According to MEAM (force field), FeCo4 in C2/m (uniaxially strained by +3% along [100], zero transverse strain) has a strain energy of 11.70 meV/atom and a uniaxial tensile stress (negative in compression) of 10.14 GPa.

At the SevenNet-0 (machine-learned potential) level, TiV4Si3 in I4/mcm (+3% equibiaxial strain in (001), other strain components zero) shows a strain energy of 29.73 meV/atom and an average of the two in-plane principal stresses (tension taken as positive) of 10.87 GPa.

At the PET-OMat-S (machine-learned potential) level, MgZnSSe in Pmm2 (+2% uniaxial strain along [001], other dimensions held) shows a strain energy of 2.208 meV/atom and a uniaxial tensile stress (negative in compression) of 1.490 GPa.

At the PET-OMAD-S (machine-learned potential) level, Ge3Si3N8 in Imm2 (+1% biaxial strain in the (001) plane) shows a strain energy of 2.857 meV/atom and an average of the two in-plane principal stresses (tension taken as positive) of 4.908 GPa.